the aqueous reaction Si(OH)(NH2)2(OSiH3) + H2O2 → Si(OH)(NH2)2(OOH) + SiH3(OH) (undissociated molecules at 1 mol/L in pure water, no explicit solvent) was studied in r2SCAN-D4/SMD//B3LYP-D4 (remark: checked against only a few measurements), where its Gibbs free energy of reaction at 25 °C equals 21.8 kJ mol⁻¹. A hydrogen interstitial adjacent to a hydrogen interstitial in α-quartz GeO<sub>2</sub> (space group P3<sub>1</sub>21) (charge +1, spin 1/2, about C1 symmetry, nucleus: O with 1 H at 0.98 Å and 2 Ge at 1.85 to 1.99 Å, 1.99 Å from the atom with the most spin) was studied in DD-PBE0 on HSE06 geometries (remark: this charge is never the stable one), where its ¹⁷O Fermi contact term equals -43.7 MHz, its anisotropic part b of the ¹⁷O hyperfine interaction (A∥ = a<sub>iso</sub> + 2b) equals -4.21 MHz, its oxygen-17 quadrupole coupling constant (QCC) equals 8.58 MHz and its net unpaired spin inside the atomic Voronoi polyhedron equals 0.026 electrons. H diffusion along the Σ5(210)[001] symmetric tilt GB in bcc W was studied in RPBE (remark: the same calculation in r2SCAN missed its lab check), where its Arrhenius activation energy for diffusion along [001], including any point-defect formation term equals 0.19 eV, its Arrhenius activation energy for diffusion along [1-20], including any point-defect formation term equals 0.72 eV, its minimum activation energy over directions, referenced to bulk diffusion equals -0.01 eV and its minimum Q<sub>gb</sub> plus segregation energy, relative to lattice diffusion equals -0.98 eV. Within r2SCAN+rVV10, W_3 cluster on the clean m-ZrO<sub>2</sub>(-111) surface (adsorption only, no surface reaction) (remark: this method missed its lab check; rests on an intact structure that is metastable against reacting with the surface) is found to have a heaped or upright minus flat-lying energy difference of 0.52 eV. one cadmium atom on an unsupported, defect-free monolayer of 1T-HfS<sub>2</sub> was studied in RPBE on r2SCAN+rVV10 geometries (remark: the same calculation in r2SCAN+rVV10 missed its lab check), where its binding energy at the most stable site, relative to the free atom (positive = bound) equals -0.18 eV. Within r2SCAN molecular dynamics, one impact of a neutral 50 eV Ar atom on bare Mo(110) (incident at 55° from the normal, on a line that passes 1.28 Å from Mo at the top and 1.59 Å from Mo at the top, slab at 0 K, depths below the host's highest atom, negative above it) (remark: one trajectory, not a mean) is found to have a depth of the incident particle at 0.8 fs of -4.18 angstrom, a depth of the incident particle at 5 fs of -3.80 angstrom, a depth of the incident particle at 9.2 fs of -3.43 angstrom, a depth of the incident particle at 13.4 fs of -3.06 angstrom, a depth of the incident particle at 17.6 fs of -2.69 angstrom and a depth of the incident particle at 21.8 fs of -2.32 angstrom. a Ga vacancy near the interface of HfO2 on GaAs(110) (7.1 Å into the GaAs from interface 2, the lower (110) face of GaAs against HfO2, at a site bonded to 4 As, Fermi level at the VBM of GaAs, against α-Ga) was studied in r2SCAN meta-GGA (remark: one site in one model; the defect moves or rebonds away from this site; not checked against measurements), where its E<sub>f</sub> (q = +3) equals 3.88 eV, its E<sub>f</sub> (q = +2) equals 3.95 eV, its E<sub>f</sub> (q = +1) equals 3.55 eV and its E<sub>f</sub> (q = 0) equals 3.82 eV. Within DD-RSH-CAM, As on Mg's site in MgZn7Se8 (space group F-43m) (an ordered alloy) (remark: a charge may not be stable) is found to have a triple donor level (+3/+2) above E<sub>v</sub> of 0.24 eV and a triple donor level (+3/+2) below E<sub>c</sub> of 2.96 eV. an unsupported 6-cation-layer (111) slab cleaved from ferroelectric o-HfO<sub>2</sub> (Pca21) (polar axis c, 1 OH⁻ on the positive face and 1 H⁺ on the negative face, with 2 Y for Hf and 1 O vacancy per 45 Å² cell, dopants in the outermost cation layer at the negative face) was studied in r2SCAN on r2SCAN+rVV10 geometries (remark: not checked against measurements; includes a lasting rearrangement of the host; sensitive to the arrangement of H), where its vacuum-level offset of the doped film minus that of the undoped film (positively polarized surface relative to negatively polarized surface) equals 1.00 eV. Within r2SCAN with semicore states, an O atom (bonded to 3 In and 1 Zn at 2.05 to 2.32 Å) in a-InGaZnO (In:Ga:Zn = 4:1:1) (melt-quench model no. 7, without defects) (remark: such values missed their lab check; a learned potential made the glass) is found to have a ¹⁷O C_Q of -1.57 MHz. Within LAK on r2SCAN geometries, an O atom (bonded to 1 In and 2 Ga; 2.56 Å from the defect) at interstitial H (charge -1; as H on metal; nearest metals In at 1.8 Å, Ga at 2.4 Å, Ga at 2.9 Å, In at 2.9 Å and Zn at 3.0 Å) in a-InGaZnO (In:Ga:Zn = 3:2:1) (remark: such values missed their lab check; a learned potential made the glass; usually not the lowest form at this charge) is found to have a ¹⁷O C_Q of 5.43 MHz. Within rev-vdW-DF2//r2SCAN+rVV10, the etch step *Hf + *OH + HF(g) + HF(g) → *Hf-F + HF(g) + H2O(g) (HF turning OH into H2O, with a second HF as the proton's relay) on hydroxylated m-HfO<sub>2</sub>(-111) with 2.3 terminal OH and 2.3 μ-OH per nm² (1.31 nm² surface cell) (remark: not checked against measurements; a better way to the gas may need less) is found to have an energy required to desorb both product molecules into the gas phase of 2.17 eV.